Calculated properties

Calculations on Si (Fd-3m) with B on 1.56% of the Si sites (7.7×10²⁰ cm⁻³) (periodic array of neutral dopants, at the undoped r2SCAN lattice, no spin-orbit coupling) with TASK on r²SCAN geometries (remark: the same calculation in HSE06 missed its lab check) yield a computed doped-minus-undoped band gap difference using the host-like band edges of -0.017 eV. Calculations on 2H-WS2:V (P63/mmc, [V] = 7.7×10²⁰ cm⁻³, 4.17% of W sites) (bulk layered crystal, periodic array of neutral dopants, at the undoped r2SCAN+rVV10 lattice, no spin-orbit coupling) with LAK on r²SCAN+rVV10 geometries (remark: the same calculation in HSE06 missed its lab check) yield a computed doped-minus-undoped band gap difference using the host-like band edges of -0.061 eV. With DFT-r2SCAN, we obtain for SiGe (F-43m) with Sn on 1.56% of the Si sites (3.7×10²⁰ cm⁻³) (ordered alloy, periodic array of neutral dopants, at the undoped r2SCAN lattice, no spin-orbit coupling) (remark: the same calculation in HSE06 missed its lab check) a computed doped-minus-undoped band gap difference using the host-like band edges of -0.017 eV. With LAK on r²SCAN geometries, we obtain for Te-doped Ge (Fd-3m, 3.4×10²⁰ cm⁻³, 0.781 at.% substitutional Te) (periodic array of neutral dopants, at the undoped r2SCAN lattice, no spin-orbit coupling, conduction band edge taken at L) (remark: the same calculation in HSE06 missed its lab check; its carriers are neither clearly free nor bound) a computed doped-minus-undoped band gap difference using the host-like band edges of -0.031 eV. With LAK on r²SCAN geometries, we obtain for heavily doped GaAs (F-43m) with 1.56% substitution of As by Si ([Si] = 3.4×10²⁰ cm⁻³) (periodic array of neutral dopants, at the undoped r2SCAN lattice, no spin-orbit coupling) (remark: the same calculation in HSE06 missed its lab check) a computed doped-minus-undoped band gap difference using the host-like band edges of -0.028 eV. Calculations on 2H-MoSe2:Nb (P63/mmc, [Nb] = 3.2×10²⁰ cm⁻³, 2% of Mo sites) (bulk layered crystal, periodic array of neutral dopants, at the undoped r2SCAN+rVV10 lattice, no spin-orbit coupling) with LAK on r²SCAN+rVV10 geometries (remark: the same calculation in HSE06 missed its lab check) yield a computed doped-minus-undoped band gap difference using the host-like band edges of -0.023 eV. Calculations on ZnO in the P63mc structure containing 8.8×10²⁰ titanium impurities per cubic centimeter on 2.08% of the zinc lattice positions (periodic array of neutral dopants, at the undoped r2SCAN lattice, no spin-orbit coupling) with DFT-r2SCAN (remark: the same calculation in HSE06 missed its lab check) yield a computed doped-minus-undoped band gap difference using the host-like band edges of -0.007 eV. With TASK on r²SCAN geometries, we obtain for Si:Ge (Fd-3m, 3.12 at.% substitutional, N_Ge = 1.5×10²¹ cm⁻³) (periodic array of neutral dopants, at the undoped r2SCAN lattice, no spin-orbit coupling) (remark: the same calculation in HSE06 missed its lab check) a computed doped-minus-undoped band gap difference using the host-like band edges of -0.009 eV. With DFT-r2SCAN, we obtain for heavily doped InAs (F-43m) with 1.56% substitution of As by Ge ([Ge] = 2.8×10²⁰ cm⁻³) (periodic array of neutral dopants, at the undoped r2SCAN+rVV10 lattice, no spin-orbit coupling) (remark: the same calculation in HSE06 missed its lab check) a computed doped-minus-undoped band gap difference using the host-like band edges of -0.035 eV. With HSE06 on r²SCAN geometries, we obtain for Ga-doped Ge (Fd-3m, 8.1×10²⁰ cm⁻³, 1.85 at.% substitutional Ga) (periodic array of neutral dopants, at the undoped r2SCAN lattice, no spin-orbit coupling, conduction band edge taken at L) (remark: this method missed its lab check; the band edge that is followed isn't the host's outermost in this method) a computed doped-minus-undoped band gap difference using the host-like band edges of -0.069 eV. With r²SCAN on r²SCAN+rVV10 geometries, we obtain for hexagonal WS2 (2H, P63/mmc) with 12.5% Nb occupancy of the W site (2.3×10²¹ Nb atoms/cm³) (bulk layered crystal, periodic array of neutral dopants, at the undoped r2SCAN+rVV10 lattice, no spin-orbit coupling) (remark: the same calculation in HSE06 missed its lab check) a computed doped-minus-undoped band gap difference using the host-like band edges of -0.119 eV. Calculations on R3m-phase InGaZnO4 doped on the Zn site at W/(W + Zn) = 11.1 at.% (1.4×10²¹ W atoms/cm³) (crystal with Ga and Zn in separate layers, periodic array of neutral dopants, at the undoped r2SCAN lattice, site symmetry m, no spin-orbit coupling) with TASK on r²SCAN geometries (remark: the same calculation in HSE06 missed its lab check) yield a computed doped-minus-undoped band gap difference using the host-like band edges of 0.065 eV. Calculations on 3C-SiC:N (F-43m, 1.56% of C sites, [N] = 7.6×10²⁰ cm⁻³) (periodic array of neutral dopants, at the undoped r2SCAN lattice, no spin-orbit coupling) with HSE06 on r²SCAN geometries (remark: this method missed its lab check) yield a computed doped-minus-undoped band gap difference using the host-like band edges of -0.038 eV. With HSE06 on r²SCAN geometries, we obtain for Cd-doped InP (F-43m, 6.25% of In sites substituted, 1.2×10²¹ cm⁻³) (periodic array of neutral dopants, at the undoped r2SCAN+rVV10 lattice, no spin-orbit coupling) (remark: this method missed its lab check) a computed doped-minus-undoped band gap difference using the host-like band edges of -0.033 eV. Calculations on heavily doped SiGe (F-43m) with 0.926% substitution of Ge by Bi ([Bi] = 2.2×10²⁰ cm⁻³) (ordered alloy, periodic array of neutral dopants, at the undoped r2SCAN lattice, no spin-orbit coupling) with DFT-r2SCAN (remark: the same calculation in HSE06 missed its lab check) yield a computed doped-minus-undoped band gap difference using the host-like band edges of -0.020 eV. Calculations on heavily doped SiGe (F-43m) with 3.7% substitution of Ge by Sb ([Sb] = 8.7×10²⁰ cm⁻³) (ordered alloy, periodic array of neutral dopants, at the undoped r2SCAN lattice, no spin-orbit coupling) with DFT-r2SCAN (remark: the same calculation in HSE06 missed its lab check) yield a computed doped-minus-undoped band gap difference using the host-like band edges of -0.015 eV. With TASK on r²SCAN geometries, we obtain for GaN in the P63mc structure containing 9.2×10²⁰ cadmium impurities per cubic centimeter on 2.08% of the gallium lattice positions (periodic array of neutral dopants, at the undoped r2SCAN lattice, no spin-orbit coupling) (remark: the same calculation in HSE06 missed its lab check) a computed doped-minus-undoped band gap difference using the host-like band edges of -0.085 eV. With LAK on r²SCAN geometries, we obtain for SnO2 (P42/mnm) with Pb on 4.17% of the Sn sites (1.1×10²¹ cm⁻³) (periodic array of neutral dopants, at the undoped r2SCAN lattice, no spin-orbit coupling) (remark: the same calculation in HSE06 missed its lab check) a computed doped-minus-undoped band gap difference using the host-like band edges of -0.139 eV. With HSE06 on r²SCAN geometries, we obtain for Y-doped In2O3 (Ia-3, 6.25% of In sites substituted, 1.9×10²¹ cm⁻³) (periodic array of neutral dopants, site beside 6 O, at the undoped r2SCAN lattice, site symmetry 2, no spin-orbit coupling) (remark: this method missed its lab check; another form is close in energy, and other methods may prefer it) a computed doped-minus-undoped band gap difference using the host-like band edges of 0.232 eV. With LAK on r²SCAN geometries, we obtain for β-Ga2O3:Ta (C2/m, [Ta] = 9.5×10²⁰ cm⁻³, on 2.5% of Ga sites) (periodic array of neutral dopants, site beside 6 O, at the undoped r2SCAN lattice, no spin-orbit coupling) (remark: the same calculation in HSE06 missed its lab check) a computed doped-minus-undoped band gap difference using the host-like band edges of 0.020 eV. With LAK on r²SCAN geometries, we obtain for Si3Ge:Sn (P-4m2, [Sn] = 2.5×10²⁰ cm⁻³, 2.08% of Ge sites) (ordered alloy, periodic array of neutral dopants, at the undoped r2SCAN lattice, no spin-orbit coupling) (remark: the same calculation in HSE06 missed its lab check) a computed doped-minus-undoped band gap difference using the host-like band edges of -0.012 eV. Calculations on Si3Ge (P-4m2) with B on 3.12% of the Ge sites (3.8×10²⁰ cm⁻³) (ordered alloy, periodic array of neutral dopants, at the undoped r2SCAN lattice, no spin-orbit coupling) with HSE06 on r²SCAN geometries (remark: this method missed its lab check) yield a computed doped-minus-undoped band gap difference using the host-like band edges of -0.015 eV. With LAK on r²SCAN geometries, we obtain for Tl-substituted R3m InGaZnO4 (In-site fraction 6.25%, dopant density 7.7×10²⁰ cm⁻³) (crystal with Ga and Zn in separate layers, periodic array of neutral dopants, at the undoped r2SCAN lattice, no spin-orbit coupling) (remark: the same calculation in HSE06 missed its lab check) a computed doped-minus-undoped band gap difference using the host-like band edges of -0.083 eV.